First-principles data

| crystal | case | theory | remark | result |
|---|---|---|---|---|
| reaction H2* → 2 H* on Mo/Si-terminated tetragonal MoSi2(110) | - | optB88-vdW//rev-vdW-DF2 | not checked against measurements | reaction energy at infinite separation of the adsorbed species 0.10 eV |
| amorphous MoO3 with 4.1 OH/nm² (model of the native oxide on Mo) | reaction BuSH → SBu* + H* (by S-H scission; BuSH = butanethiol), A = 1.46 nm² per cell | rev-vdW-DF2//r²SCAN+rVV10 | not checked against measurements; one patch of a glass that a learned potential made | reaction energy from the separated reactants to the adsorbed products 0.08 eV |
| Rh(C2H4)(acac)(a) → Rh(C2H4)(a) + acac(a) on rhodium(211) | acac: acetylacetonate | rev-vdW-DF2 | this method puts whole depositions too far uphill | reaction energy at infinite separation of the adsorbed species -0.33 eV |
| β-Si3N4(0001), bare | reaction Hf(NEtMe)4 → Hf(NEtMe)3* + NEtMe* (dissociative adsorption), A = 1.50 nm² per surface cell | ωB97M-V//r²SCAN+rVV10 | not checked against measurements; other bonds change too | reaction energy ΔE, separated reactants → product -6.28 eV |
| the reaction cyclo[CH2CH2CH2CHCHCH]* → chd* + H* on Al-terminated Al3Ti(110) | chd: 1,3-cyclohexadiene | rev-vdW-DF2 | not checked against measurements | reaction energy at infinite separation of the adsorbed species 0.66 eV |
| dried a-SiO2 substrate with strained Si exposed at the surface and free OH at 1.4 groups/nm² | reaction HfCl4 → HfCl3* + Cl* (opening one of the surface's Si-O bonds), A = 1.45 nm² per cell | rev-vdW-DF2//r²SCAN+rVV10 | not checked against measurements; one patch of a glass that a learned potential made; the slab has a lower form | reaction energy from the separated reactants to the adsorbed products -2.61 eV |
| decomposition of adsorbed MoO(OH)I2 to adsorbed MoOI2 and adsorbed OH on the Mo(111) surface | - | optB88-vdW//rev-vdW-DF2 | this method puts whole depositions too far uphill; a bond is so stretched that an adsorbate may be little more than its pieces | reaction energy at infinite separation of the adsorbed species 0.09 eV |
| adsorbed HF + adsorbed O → adsorbed OH + adsorbed F over Ru(0001) | - | RPBE//rev-vdW-DF2 | not checked against measurements | reaction energy at infinite separation of the adsorbed species 0.10 eV |
| amorphous phase of MgSiO3 | reaction Si-O + NH3 → Si-NH2 + H-O of one molecule with one Si-O bond, site-averaged over 3 representative bonds | PBE0-D3(BJ) on r²SCAN+rVV10 geometries | the same calculation in r2SCAN+rVV10 missed its lab check on reaction energies; a learned potential made the glass; the search is unsure in glasses with a metal; at some sites the attacked bond doesn't fully break; includes a settling of the glass itself; at some sites it includes a settling of the glass itself | reaction energy relative to the gas-phase molecule and the pristine glass (negative = exothermic) 1.49 eV |
| clean W(110) | reaction HfI4 → HfI3* + I* at a full inhibitor layer of butylphosphonic acid (bound by BuPO3H2 → PC4H10O3* + ½ H2; 5.4 per nm²), less one molecule per cell,, A = 1.48 nm² per cell | optB88-vdW//r²SCAN+rVV10 | not checked against measurements; the inhibitors move aside, over an unknown barrier; the reference layer relaxed to a lower form | reaction energy from the separated reactants to the adsorbed products 0.43 eV |
| H-terminated Si(001)-(2×1) under +3.0% in-plane strain | reaction H* + H* → H2(g) (recombinative desorption) at the two atoms of one dimer (Si-H and Si-H), A = 2.51 nm² per surface cell | HSE06-D3(BJ)//r²SCAN+rVV10 with a ωB97M-V cluster correction | not checked against measurements | ΔE_rxn (separated products) 2.28 eV; E_rxn, adsorbed final state, no desorption 2.22 eV; energy of desorption of the gaseous product 0.06 eV |
| a-HfO2 slab with 6.7 surface OH per nm² | reaction C3H7O* → C3H6 + O* + H* at a full inhibitor layer of isopropanol (bound by iPrOH + OH* → C3H7O* + H2O; 5.0 per nm²), A = 1.19 nm² per cell | HSE06-D3(BJ)//r²SCAN+rVV10 | r2SCAN+rVV10 missed its lab check on layers' densities and losses; one patch of a glass that a learned potential made | reaction energy before product desorption 0.91 eV; ΔE_rxn to the separated products 1.34 eV; energy required to desorb the gaseous product 0.43 eV |
| step in which adsorbed RuCl4 and adsorbed AlH3 react to give adsorbed AlH3Cl and adsorbed RuCl3 on Al-terminated RuAl(100) | - | optB88-vdW//rev-vdW-DF2 | this method puts whole depositions too far uphill; a bond is so stretched that an adsorbate may be little more than its pieces | reaction energy at infinite separation of the adsorbed species -0.64 eV |
| the reaction AlH(acac)* → Al(acac)* + H* on Al/Ir-terminated IrAl(110) | acac: acetylacetonate | rev-vdW-DF2 | this method puts whole depositions too far uphill; a bond is so stretched that an adsorbate may be little more than its pieces | reaction energy at infinite separation of the adsorbed species -0.04 eV |
| reaction CH3CHC* → CH2CHC* + H* on Si-terminated ZrSi2(021) (axes c < a < b) | - | optB88-vdW//rev-vdW-DF2 | not checked against measurements | reaction energy at infinite separation of the adsorbed species -0.29 eV |
| bare Ta(110) | reaction RuCp2 → Ru(C5H5)* + C5H5* (dissociative adsorption), 1.23 nm² cell | rev-vdW-DF2//r²SCAN+rVV10 | not checked against measurements | reaction energy ΔE, separated reactants → product -4.33 eV; energy change from the separated reactants to the product, at the best site located -4.45 eV |